First-principles data

When Ba2O9SrTi3 in Amm2 ((001) in-plane biaxial strain of -1.5%) is calculated with SevenNet-l3i5 (machine-learned potential), the E_strain is 5.750 meV per atom and the average in-plane stress (σ_xx + σ_yy)/2 (tensile > 0) is -4.774 GPa.
When Mo2C in Pbcn (+3% biaxial strain in the (001) plane) is calculated with MACE-MPA-0 (machine-learned potential), the E_strain is 30.65 meV per atom and the average in-plane stress (σ_xx + σ_yy)/2 (tensile > 0) is 12.65 GPa.
When Fe in Fm-3m (under biaxial strain of +4.5% in the (110) plane, other dimensions fixed) is calculated with MEAM (force field), the E_strain is 26.02 meV per atom and the average in-plane stress (σ_xx + σ_yy)/2 (tensile > 0) is 9.322 GPa.
When BaO6SrTiZr in Pmm2 (uniaxially strained by +1.5% along [001], zero transverse strain) is calculated with MACE-MPA-0 (machine-learned potential), the E_strain is 1.400 meV per atom and the uniaxial tensile stress (negative in compression) is 2.005 GPa.
When MoS2Se2W in P-6m2 ((0001) in-plane biaxial strain of -3%) is calculated with PBE+D3(BJ), the E_strain is 29.33 meV per atom and the average in-plane stress (σ_xx + σ_yy)/2 (tensile > 0) is -8.771 GPa.
When ScInGa2O6 in R3 (+2.25% biaxial strain in the (0001) plane) is calculated with MACE-MPA-0 (machine-learned potential), the E_strain is 12.15 meV per atom and the average in-plane stress (σ_xx + σ_yy)/2 (tensile > 0) is 7.533 GPa.
When Sn2Ge3Si3 in Cm (+0.5% uniaxial strain along [100]) is calculated with PET-MAD-S 1.6 (machine-learned potential), the E_strain is 0.192 meV per atom and the uniaxial tensile stress (negative in compression) is 0.521 GPa.
We ran MACE-MPA-0 (machine-learned potential) on In2GaP3 in P3m1 (+2% biaxial strain in the (0001) plane) and found that its E_strain is 8.063 meV per atom and its average in-plane stress (σ_xx + σ_yy)/2 (tensile > 0) is 2.534 GPa.
We ran LDA on CuK5Sb2 in R-3m ((0001) in-plane biaxial strain of +1.2%) and found that its E_strain is 1.601 meV per atom and its average in-plane stress (σ_xx + σ_yy)/2 (tensile > 0) is 0.623 GPa.
We ran GGA-PBEsol on AlAsBN in R3m ((0001) in-plane biaxial strain of -2.25%) and found that its E_strain is 16.31 meV per atom and its average in-plane stress (σ_xx + σ_yy)/2 (tensile > 0) is -9.507 GPa.
When AsGa2P in Pmc21 (+1.2% [010] uniaxial strain) is calculated with GFN1-xTB (tight binding), the E_strain is 0.933 meV per atom and the uniaxial tensile stress (negative in compression) is 1.085 GPa.
When MoO12W3 in Pmm2 ((001) in-plane biaxial strain of -1.5%) is calculated with PET-OMat-S (machine-learned potential), the E_strain is 9.019 meV per atom and the average in-plane stress (σ_xx + σ_yy)/2 (tensile > 0) is -6.754 GPa.